According to PBEsol, the band of the O-H stretch of weakly hydrogen-bonded OH bonded to Si (the higher in wavenumber of 2 such; one mode per cell) at the reacting site after the step O-MoOCl3* + NH3 → O-MoOCl2(NH2)* + HCl (earlier: MoOCl4 binds at O-H and loses Cl as HCl) on (101)-oriented alpha-cristobalite SiO₂ with 4.9 Q3 Si-OH surface sites per nm² (cell area 1.6 nm²) (remark: the product may have lower forms) has a mean bond length ⟨r⟩ of the stretching bonds of 0.978 Å.